Simulation summary

formula & space group & system & functional & remark & result \\
\hline
trigonal TiHf$_{2}$C$_{3}$ & P-3m1 & (10-10) face, film 5.5 angstroms in thickness & PBEsol & - & density of states within about 0.2 eV of the Fermi level 0.533 states/eV per atom \\
trigonal Ge$_{2}$SiC & P3m1 & (11-20) face, film 8.8 angstroms in thickness & PBEsol & - & work function 4.6 eV \\
silicon phosphide & - & neutral Si-on-P antisite defect (site 1 of 3) in a sheet, 36-site supercell & HSE06@PBE & doubtful & electron affinity 4.7 eV \\
monoclinic Y$_{2}$CaTe$_{4}$ & P2/m & - & vdW-DF-cx & - & volume 33 Å³ per atom \\
cubic Si$_{7}$C & P-43m & - & Tersoff (force field) & - & volume 17 Å³ per atom \\
orthorhombic Nb$_{4}$C$_{3}$N & Fmm2 & - & PBE & - & lattice constant a 5.738 Å; lattice constant b 6.068 Å; lattice constant c 10.50 Å \\
tetragonal AlNaGe & P4/nmm & Hf atom occupying a Na lattice site, Hf doping level: 12.5% & PBEsol & - & density of states within about 0.4 eV of the Fermi level 0.323 states/eV per atom \\
monoclinic Ga$_{5}$InAs$_{6}$ & Cm & Fe atom occupying a Ga lattice site (site 4 of 5), Fe doping level: 10% & LDA & doubtful: the moment doesn't fit the electron count, so bands are partly filled on this k-mesh & net spin moment of the cell 3.663 μB; largest spin moment on one atom 2.768 μB \\